DFT results

Crystal & System & Method & Remark & Result \\
\hline
OH-terminated amorphous HfO$_{2}$ (6.7 OH nm⁻²) & reaction [I]* + HfCp(NMe2)3 → NMe2* + [I]Hf(C5H5)(NMe2)2 (HfCp(NMe2)3 = (cyclopentadienyl)tris(dimethylamido)hafnium) at a full inhibitor layer of iodoethane (bound by EtI → C2H5* + I*; 1.7 per nm²), less one molecule per cell,, 1.19 nm² surface unit cell & HSE06-D3(BJ)//r²SCAN+rVV10 & not checked against measurements; one patch of a glass that a learned potential made; other bonds change too & E(separated products) − E(separated reactants) -0.54 eV \\
SiF$_{2}$CH$_{3}$(ads) → CH$_{3}$(ads) + SiF$_{2}$(ads) on C49-TiSi$_{2}$(021) (Si termination, a < c < b) & - & rev-vdW-DF2 & not checked against measurements & ΔE$_{r}$ (each adsorbed species calculated separately) -0.18 eV \\
elementary step RuCl3* + * → RuCl2* + Cl* on Ru(0001) & - & optB88-vdW//rev-vdW-DF2 & this method puts whole depositions too far uphill & ΔE$_{r}$ (each adsorbed species calculated separately) -0.86 eV \\
W(OH)Cl$_{4}$(ads) → WOCl$_{4}$(ads) + H(ads) on the W(110) surface & - & optB88-vdW//rev-vdW-DF2 & this method puts whole depositions too far uphill & ΔE$_{r}$ (each adsorbed species calculated separately) -0.71 eV \\
the reaction AlH2(acac)* → AlH(acac)* + H* on Ir(111) & acac: acetylacetonate & optB88-vdW//rev-vdW-DF2 & this method puts whole depositions too far uphill; a bond is so stretched that an adsorbate may be little more than its pieces & ΔE$_{r}$ (each adsorbed species calculated separately) -0.06 eV \\
elementary step *CH + *O → *C + *OH over Mo(111) & - & r²SCAN+rVV10//rev-vdW-DF2 & not checked against measurements & ΔE$_{r}$ (each adsorbed species calculated separately) 0.60 eV \\
the reaction CCHCHCCHC* → CCHCHC* + CHC* on Rh(111) & - & optB88-vdW//rev-vdW-DF2 & not checked against measurements & ΔE$_{r}$ (each adsorbed species calculated separately) 0.33 eV \\
reaction Ti(cyclo[CCHCHCHCH])Cl3* → TiCl3* + cyclo[CCHCHCHCH]* on Si-terminated TiSi(210) (axes b < c < a) & - & optB88-vdW//rev-vdW-DF2 & this method puts whole depositions too far uphill; a bond is so stretched that an adsorbate may be little more than its pieces & ΔE$_{r}$ (each adsorbed species calculated separately) -0.07 eV \\
H-terminated Ge(001)-(2×1) & reaction Sn (second layer) + Ge (top layer) → Sn (top layer) + Ge (second layer) (direct exchange between the top two layers; the two bonded atoms swap places directly, with no adatom or vacancy to help), surface cell area 2.56 nm² & RPBE//r²SCAN+rVV10 & not checked against measurements & reaction energy ΔE -0.02 eV \\
OH-terminated amorphous SiO$_{2}$ (4.1 OH nm⁻²) & reaction [C2H3O2]* + Ru(EtCp)(NC4H4) → EtCp* + [C2H3O2]Ru(NC4H4) (Ru(EtCp)(NC4H4) = (ethylcyclopentadienyl)(pyrrolyl)ruthenium) at a full inhibitor layer of acetic acid (bound by AcOH + OH* → C2H3O2* + H2O; 3.4 per nm²), 1.45 nm² surface unit cell & ωB97M-V//r²SCAN+rVV10 & not checked against measurements; one patch of a glass that a learned potential made; the slab has a lower form & E(separated products) − E(separated reactants) 2.78 eV \\
reaction Cu(acac)2* → Cu(acac)* + acac* on Al-terminated θ-CuAl2(001) precovered with 10.9 O per nm² & 1.83 nm² cell, acac: acetylacetonate & optB88-vdW//rev-vdW-DF2 & this method puts whole depositions too far uphill; the surface itself rearranges; the layer rearranges into a lower form than its reference; an adsorbed state may be short-lived; it may split as it lands; a bond is so stretched that an adsorbate may be little more than its pieces; the layer rearranges into a higher form than its reference, and a lower one may exist; the layer has a lower arrangement that the search missed & ΔE$_{r}$ (each adsorbed species calculated separately) -2.45 eV \\
TiN(111) capped with a complete F layer in place of the next N layer & reaction F* + H2 → H* + HF, 0.93 nm² surface unit cell & optB88-vdW//r²SCAN+rVV10 & not checked against measurements; the gaseous product is hardly bound there & reaction energy before product desorption, relative to the separated reactants 1.84 eV \\
the reaction MoO(HCl)NCl2* → MoONCl2* + HCl* on Mo/N-terminated β-Mo2N(001) & - & RPBE//rev-vdW-DF2 & this method puts whole depositions too far uphill & ΔE$_{r}$ (each adsorbed species calculated separately) -0.11 eV \\
reaction Ti(N(CH3)2)2Cl* + AlH(CH3)2Cl* → TiH(N(CH3)2)2Cl* + Al(CH3)2Cl* on Al-terminated γ-TiAl(110) & - & r²SCAN+rVV10//rev-vdW-DF2 & this method puts whole depositions too far uphill; a bond is so stretched that an adsorbate may be little more than its pieces; the slab's lower magnetic state isn't used & ΔE$_{r}$ (each adsorbed species calculated separately) -0.33 eV \\
fully H-covered 4H-SiC(0001) with one adatom on each top Si site & reaction Si-H* + RuCp2 → Si-Ru(C5H5)* + CpH (RuCp2 = bis(cyclopentadienyl)ruthenium), 0.98 nm² surface unit cell & r²SCAN+rVV10 & not checked against measurements; on the hexagonally stacked one of this polytype's two terraces; the gaseous product is hardly bound there & reaction energy before product desorption, relative to the separated reactants 2.24 eV \\
H$_{2}$* + I* → HI* + H* on an Si-terminated tetragonal-phase MoSi$_{2}$(112) slab & - & RPBE//rev-vdW-DF2 & not checked against measurements & ΔE$_{r}$ (each adsorbed species calculated separately) 0.86 eV \\
dimerized Si(100)-(2×1) with one terminal Si-F bond per dimer atom & etch step (*Si)SnF3 + HF(g) → *SiH + SnF4(g) (HF breaking the last Sn-Si back bond; once the site has reacted with 2 F2; Sn in place of the reacting Si atom), 1.18 nm² supercell & RPBE//r²SCAN+rVV10 & not checked against measurements; may include the relief of strain in an etched pit & net energy change from isolated reactants to isolated products -0.33 eV; energy change on forming the adsorbed products from the separated reactants 0.74 eV; desorption energy E$_{des}$ of the volatile product -1.07 eV \\
clean copper (111) surface & reaction Ta(NMe2)5 → Ta(NMe2)4* + NMe2* (Ta(NMe2)5 = pentakis(dimethylamido)tantalum), 0.88 nm² surface unit cell & r²SCAN+rVV10 & not checked against measurements & reaction energy before product desorption, relative to the separated reactants -0.80 eV \\
H/Si(110) surface, H-covered everywhere but the reaction site & reaction F* + H* → HF(g) (recombinative desorption) at two bonded surface atoms (Ge-F and Ge-H), surface cell area 1.25 nm² & HSE06-D3(BJ)//r²SCAN+rVV10 & not checked against measurements & overall reaction energy, products separated 1.73 eV; energy of reaction to the adsorbed products (desorption not included) 1.52 eV; energy of desorption of the gaseous product 0.21 eV \\